Crystal & Space group & System & Method & Remark & Result \\
\hline
perovskite-type BaTiO$_{3}$ incorporating 1 Al on the Ti sublattice and 1 H in the interstices per 8 formula units & - & lowest-energy configuration found, zero stress, space group P1 & r2SCAN+rVV10 & not checked against measurements & largest oxygen shift from the ideal position 0.10 Å; ⟨H–X⟩ bond length 0.961 Å; min. H bond length 0.961 Å; ECoN(H) 1 \\
α-cristobalite SiO2(101) with 4.9 single silanols per nm² & - & band of the O-H stretch of OH bonded to Hf and Zr (one mode per cell) at the reacting site after the step Zr-O-H* + Hf(NMe2)4 → Zr-O-Hf(NMe2)3* + HNMe2 (earlier: ZrCl4 binds at O-H and loses Cl as HCl, then H2O replaces the grafted group's Cl with OH, releasing HCl (three times)), 1.6 nm² cell & rev-vdW-DF2 & the product may have lower forms & mean bond length ⟨r⟩ of the stretching bonds 0.971 Å \\
amorphous InGaO_x (In/Ga = 1/2) & - & Ga atom (bonded to 4 O; 3.64 Å from the defect) at an O vacancy holding one H (charge -1; as H on metal; the missing O was bonded to 2 In and 1 Ga; nearest metals Ga at 1.6 Å, In at 2.4 Å, In at 2.5 Å, Ga at 3.2 Å and Ga at 3.4 Å) & HSE06 on r2SCAN geometries & such values missed their lab check; a learned potential made the glass; metals trap two of the electrons, and in HSE06 such forms are almost never as stable as charge +1; includes a lasting rearrangement of the glass; the sign means little, as η is near 1 & gallium-71 quadrupolar coupling C_Q 13.7 MHz \\
gaseous InMe(OtBu) & - & name: (tert-butoxo)(methyl)indium & G0W0@ωB97X-D3(BJ)//ωB97X-D3(BJ) & not checked against measurements & ionization energy of occupied level 13, counted from the highest, degenerate levels grouped 15.4 eV; ionization energy of occupied level 14, counted from the highest, degenerate levels grouped 17.8 eV; ionization energy of occupied level 15, counted from the highest, degenerate levels grouped 21.7 eV; ionization energy of occupied level 16, counted from the highest, degenerate levels grouped 22.2 eV; ionization energy of occupied level 17, counted from the highest, degenerate levels grouped 23.7 eV; ionization energy of occupied level 18, counted from the highest, degenerate levels grouped 24.2 eV \\
wurtzite aluminum nitride & P6$_{3}$mc & Ga-Hf pair (GaAl–HfAl), charge 0, spin 1/2, about C1 symmetry, nucleus: Al with 4 N at 1.87 to 1.90 Å, 5.33 Å from the atom with the most spin & HSE06 & the isotropic part lacks core polarization & a$_{iso}$(²⁷Al) 25.3 MHz; axial part b of the aluminum-27 hyperfine interaction (A∥ = A$_{iso}$ + 2b) 1.23 MHz \\
Si$_{0.5}$Ge$_{0.5}$(100)-2×1 with one H saturating the dangling bond of each dimer atom & - & etch step (*Ge)(*Si)(*SiH)GeH + HCl(g) → (*Ge)(*Si)GeHCl + *SiH2 (HCl breaking the Ge-Si dimer bond), initial d(Ge–H) = 1.54 Å, d(Ge–Si) = 2.40 and 2.46 Å, d(Ge–Ge) = 2.44 Å at the reacting Ge, cleaved bond 2.46 Å, cell area 1.22 nm² & r2SCAN+rVV10 & this method missed its lab check on barriers; a lower path may exist; one random arrangement of the alloy & activation energy from the adsorbed state 1.45 eV; transition-state energy minus the sum of the isolated reactant energies 1.25 eV; reverse barrier 1.95 eV; overall energy barrier (largest rise from any state to a later one) 1.45 eV \\
F occupying the oxygen site in amorphous 3:1:1 In-Ga-Zn oxide & - & O site, first-shell In at 2.12, 2.24, 2.34 and 2.37 Å in the undefected cell & HISS & a learned potential made the glass; not checked against measurements; one site in one model; includes a lasting rearrangement of the glass & Fermi level, counted upwards from the conduction band minimum, at which the ion takes two electrons and parts into a neutral O vacancy and a distant ion (charge +1) 0.65 eV \\
Ru (ruthenium) & P6$_{3}$/mmc & pair of hydrogen and nitrogen interstitials, supercell: 96 sites, separation: 4.72 Å, shared host neighbors: none, Ru neighbors: 6 for H, 6 for N & PBEsol on rescaled r2SCAN geometries & not checked against measurements & binding energy E$_{b}$ (positive values indicate an attractive interaction) -0.029 eV \\
wurtzite ZnO & P63mc & Na on Zn's site next to Na on Zn's site, charge -1, spin 1/2, about Cs symmetry, nucleus: O with 3 Zn at 1.92 to 1.93 Å and 1 Na at 2.19 Å, 3.3 Å from the atom with the most spin & r2SCAN on HSE06 geometries & - & nuclear quadrupole coupling constant of ¹⁷O 3.70 MHz; ∫(ρ↑ − ρ↓) dV over the atom's Voronoi cell 0.040 electrons \\
AlCl3* → AlCl2* + Cl* step on Al/Ni-terminated NiAl(110) carrying 1.2 preadsorbed 1,4-diisopropyl-1,4-diazabutadiene (iPr-dad) ligands per nm² & - & 1.64 nm² cell, iPr-dad: 1,4-diisopropyl-1,4-diazabutadiene & rev-vdW-DF2 & - & stretched Al-Cl bond length in the TS geometry (bond breaking) 3.14 Å; imaginary frequency of the transition state (magnitude, rigid slab) 62 cm^-1; transition-state net Bader charge of the adsorbate -0.55 e; zero-point energy correction to the forward activation energy -0.02 eV \\
the reaction Al(EtCp)(CH3)* → Al(EtCp)* + CH3* on Al/Ru-terminated RuAl(110) & - & - & RPBE//rev-vdW-DF2 & an adsorbate's ring lies on the surface, and has nearly left its metal & transition-state energy relative to the adsorbed reactant 0.75 eV \\
amorphous InZnO_x (In/Zn = 5/1) & - & O atom (bonded to 3 In and 1 Zn; 3.57 Å from the defect) at interstitial H (charge +1; as a hydroxyl; nearest metals In at 2.6 Å, In at 2.6 Å, In at 2.6 Å, In at 2.8 Å and In at 3.4 Å) & r²SCAN & such values missed their lab check; a learned potential made the glass; the sign means little, as η is near 1 & nuclear quadrupole coupling constant C_Q of ¹⁷O -2.47 MHz; asymmetry η$_{Q}$ of the quadrupole coupling tensor 0.96 \\
aqueous-phase peracetic acid oxidation of the Ge-Si bond in a Ge(SiH$_{3}$)(OH)F-SiH$_{3}$ cluster representing SiGe & - & 1 M etchant, +3 explicit H2O, multi-step oxidation & ωB97M-V/SMD//B3LYP-D4 & this method missed its lab check & ΔE$_{elec}$ of the reactant complex vs. separated reactants -42.4 kJ mol⁻¹; electronic energy of TS1 (Si–O bond formation and 3 H transfers) relative to the separated reactants 14.2 kJ mol⁻¹; intermediate (bond intact) ΔE$_{el}$ vs. infinitely separated reactants -8.9 kJ mol⁻¹; electronic energy of the second transition state relative to the separated reactants (Ge-O forms, Ge-Si breaks, O-O breaks and 2 H transfers) 7.2 kJ/mol; ΔE$_{el}$(separated reactants → product complex) -513.6 kJ mol⁻¹ \\
W$_{2}$N (ditungsten nitride) & I4$_{1}$/amd & freestanding 0.46-nm-diameter nanowire oriented along the [100] direction, 6-atom W$_{4}$N$_{2}$ repeat unit & PBEsol on rescaled r2SCAN geometries & not checked against measurements; run without spin, though it may be magnetic & formation energy per atom relative to the parent bulk crystal at 0 K 1.845 eV atom⁻¹; (E − E$_{bulk}$)/A at 0 K (A the nominal surface area) 2.86 J m⁻² \\
α-gallium nitride & - & Si at an interstitial site (Si$_\text{i}$), charge state +2 & r²SCAN & its structure depends on the supercell's size & distance between Si and its nearest N neighbour 1.77 Å; spring constant for stretching between silicon and the closest nitrogen atom 13.7 eV/Å²; Si–N distance (2nd to 3rd nearest N atoms) 1.79 Å; radial force constant k$_{r}$ between Si and each of the 2nd to 3rd closest neighbouring N atoms 12.2 eV/Å²; distance between Si and its nearest Ga neighbour 2.21 Å; spring constant for stretching between silicon and the closest gallium atom 15.3 eV/Å² \\
CH$_{3}$* on Al/Cu-terminated η2-CuAl(001) (b < c < a) & - & slab cell with a surface area of 1.23 nm² & rev-vdW-DF2 & not checked against measurements; the surface itself rearranges & mean adsorption energy per adsorbate at 9.7 per nm² (negative values mean binding) -1.88 eV \\
gas-phase dissociative electron attachment e⁻ + Mn(EtCp)(OH) → Mn(OH) + EtCp⁻ & - & - & PBE0-D3(BJ)//ωB97X-D3(BJ) & not checked against measurements & 0 K thermochemical limit for the reaction 1.49 eV \\
m-zirconia & - & La-Sc pair (LaZr–ScZr), charge -1, spin 1/2, about C1 symmetry, nucleus: O with 1 Sc at 2.04 Å, 1 Zr at 2.09 Å, 1 O at 2.12 Å and 1 La at 2.37 Å, with the most spin & HSE06 & this charge is never the stable one & ¹⁷O hyperfine coupling (A$_{xx}$ + A$_{yy}$ + A$_{zz}$)/3 -60.8 MHz; ¹⁷O anisotropic hfi parameter (A∥ − a)/2 -79.1 MHz; nuclear quadrupole coupling constant of ¹⁷O -8.20 MHz; asymmetry of the EFG tensor 0.29; ∫(ρ↑ − ρ↓) dV over the atom's Voronoi cell 0.486 electrons; PAW-sphere s spin population of the atom 0.011 electrons \\
Mg substituting for Co at the coincidence interface of Si-terminated CoSi$_{2}$(111) with N-terminated WC-type TaN(0001) & - & 1 solute per 0.86 nm², 7:12 surface unit cell match, twist angle 10.9°, TaN strain -2.2% and -2.2% & RPBE & the same calculation in r2SCAN missed its lab check; an idealized interface, with no sites tried inside the TaN; may depend strongly on the coverage; a lower structure may exist; the clean interface may be only metastable; the conductor would break within itself first; the fracture surfaces are metastable & ΔW$_{sep}$ per solute atom (Rice-Wang), solute on the TaN fracture surface, negative for embrittlement -0.56 eV \\
InAs (indium arsenide) & F$\bar{4}$3m & cleavage fracture on (100) planes, cleaved between atomic layers 1.53 Å apart, one surface In-terminated and the other As-terminated & r2SCAN+rVV10 on r2SCAN geometries & not checked against measurements & peak cohesive stress in unrelaxed cleavage, approximated by the stress at r2SCAN's peak-stress opening 20.0 GPa \\
amorphous GaZnO_x (Ga/Zn = 5/1) & - & O atom (bonded to 3 Ga; 2.31 Å from the defect) at an O vacancy holding two H (charge 0; as two H on metals; the missing O was bonded to 3 Ga; nearest metals Ga at 1.9 Å, Ga at 2.1 Å, Ga at 2.6 Å, Ga at 3.0 Å and Ga at 3.4 Å) & r²SCAN & such values missed their lab check; a learned potential made the glass & nuclear quadrupole coupling constant C_Q of ¹⁷O 4.97 MHz; asymmetry η$_{Q}$ of the quadrupole coupling tensor 0.69 \\
corundum (alumina) & - & vanadium incorporated on the Al sublattice, most stable configuration of each charge state & DD-r2SCAN & the supercell may bias an open shell's anisotropy; not checked against measurements & P$_{min}$ (q = 0), lowest principal value of the elastic dipole tensor P$_{ij}$ (P > 0 for expansion) 7.1 eV; intermediate eigenvalue of the elastic dipole tensor in charge state 0 (positive for lattice expansion) 8.3 eV; largest principal value of the elastic dipole tensor in charge state 0 (positive for lattice expansion) 8.3 eV \\
adsorbed atomic N on GaAs(110) with all top Ga sites OH-terminated and all top As sites H-terminated (one per site) & - & adsorbate loading of 0.74 per nm² & HSE06-D3//r2SCAN+rVV10 & not checked against measurements; the surface is metastable, as it has a lower form; at best metastable, as a reacted form is lower in r2SCAN+rVV10; a bond of the surface opens & E$_{slab}$+ads − E$_{slab}$ − E$_{ads}$,free -3.01 eV; adsorption energy relative to ½ N$_{2}$ 1.90 eV \\
MeCpH adsorbed on Rh(100) & - & MeCpH: 1-methylcyclopentadiene & r2SCAN+rVV10//rev-vdW-DF2 & the same calculation in rev-vdW-DF2 missed its lab check & chemisorption or physisorption energy (negative if bound) -3.09 eV; formation energy w.r.t. CH$_{4}$(g) + H$_{2}$(g) 4.22 eV \\
amorphous form of In$_{2}$O$_{3}$ & - & In atom (bonded to 5 O; 3.99 Å from the defect) at an O vacancy (charge 0; the missing O was bonded to 4 In; nearest metals In at 2.0 Å, In at 2.2 Å, In at 2.5 Å, In at 2.5 Å and In at 3.4 Å) & r²SCAN & such values missed their lab check, which had only other elements; a learned potential made the glass; it may ionize in a larger cell & nuclear quadrupole interaction constant C_Q(¹¹⁵In) -247 MHz; asymmetry η$_{Q}$ of the quadrupole coupling tensor 0.75 \\
OH/NH-terminated β-Si$_{3}$N$_{4}$(0001) (6.0 OH/nm², 6.0 NH/nm²) & - & etch step (*N)2(*NH)Si(OH) + HF(g) + NH3(g) → (*N)2SiF(OH)···*NH2 + NH3(g) (HF adding across the Si-N back bond (to *NH), with NH3 as the proton's relay), A$_{cell}$ = 1.50 nm² & HSE06-D3(BJ)//r2SCAN+rVV10 with a CCSD(T) cluster correction & r2SCAN+rVV10 missed its lab check on barriers; a higher saddle may lie on the way; a lower path may exist; the saddle covers only a later part of the step; the surface is metastable, as it has a lower form & transition-state energy minus the sum of the isolated reactant energies 0.32 eV \\
3C-silicon carbide & - & Mn at an interstitial site (Mn$_\text{i}$), charge state +2, 5 unpaired electrons, free-carrier scattering neglected, defect concentration 1 × 10²⁰ cm⁻³ & PBEsol (partly with r2SCAN force constants) + T-matrix and Boltzmann transport & the same calculation in r2SCAN missed its lab check on dopants that give free carriers; the defect's scattering is probably a little low; leaves out scattering by the defect's spin or reorientation; may not be converged in the phonon mesh & lattice thermal conductivity at room temperature with defect scattering from force-constant changes only (defect mass neglected) 306 W/(m·K) \\
zinc blende gallium antimonide & - & H at an interstitial site (H$_\text{i}$), +1 charge state, 1 × 10²⁰ defects per cm³, excluding phonon scattering by free carriers & r2SCAN + T-matrix and Boltzmann transport & this method missed its lab check on dopants that give free carriers; the defect's scattering is probably a little low; rough, as an atom is too loosely held to be harmonic & lattice thermal conductivity at room temperature with defect scattering from force-constant changes only (defect mass neglected) 26.0 W/(m·K) \\
TiN (titanium nitride) & Fm$\bar{3}$m & atomic chlorine adsorbed on the (100) surface, Cl adsorbed in the middle of the terrace on unreconstructed vicinal (501), binding to 1 terrace Ti, 10.5 Å wide terraces, one Cl every 8.4 Å along the [010] step direction & RPBE on rescaled PBEsol geometries & not checked against measurements & energy relative to the most stable terrace site 0.05 eV \\
Ni on Si's site near the interface of pseudomorphic Si0.75Ge0.25 on Si(001) & - & 2.1 Å into the Si$_{0.75}$Ge$_{0.25}$ from interface 1, site bonded to 4 Si & HSE06 & one site in one model & position of the vertical -1 → -2 level above the top of the valence band of Si$_{0.75}$Ge$_{0.25}$ 0.90 eV; energy gained by relaxing the defect in charge state -2 from the geometry of charge state -1 0.12 eV; position of the vertical -2 → -1 level above the top of the valence band of Si$_{0.75}$Ge$_{0.25}$ 0.66 eV; energy gained by relaxing the defect in charge state -1 from the geometry of charge state -2 0.13 eV; configuration coordinate displacement ΔQ for the -1/-2 transition 1.7 amu^½ Å \\
amorphous HfAl$_{2}$O$_{5}$ network & - & reaction Hf-O + H2 → Hf-H + H-O of one molecule with one Hf-O bond, one typical site with d(Hf–O) = 2.11 Å, CN(attacked Hf) = 7 O, CN(leaving O) = 2 Al + 1 Hf, angles at O = 100° and 101° to this bond & rev-vdW-DF2 on r2SCAN+rVV10 geometries & the same calculation in r2SCAN+rVV10 missed its lab check on reaction energies; a learned potential made the glass; other bonds change too; the search is unsure in glasses with a metal; the attacked bond doesn't fully break & Δ$_{r}$E relative to the infinitely separated molecule and glass, negative if exoergic 2.24 eV \\
hydroxylated monoclinic HfO2(-111), with 2.3 terminal OH and 2.3 bridging OH per nm² & - & W atom (in Cl4W; bonded to 4 Cl, and to 2 O of the surface) of the adsorbed product of the step O-H* + WCl5 → O-WCl4* + HCl, coverage 0.76 per nm² & r2SCAN ΔSCF on r2SCAN+rVV10 geometries & not checked against measurements; the product may have lower forms; about the mean of a spin-split line; less sure for a transition metal in a compound & ΔBE(W 4f7/2) vs. gas-phase WF$_{6}$ (reference W bonded to 6 F) -6.26 eV; initial-state part of BE(W 4f7/2) − BE(4f7/2 of W bonded to 6 F in WF$_{6}$ gas) -4.12 eV; final-state component ΔE$_{final}$ of the W 4f7/2 shift from W bonded to 6 F in WF$_{6}$ gas -2.14 eV \\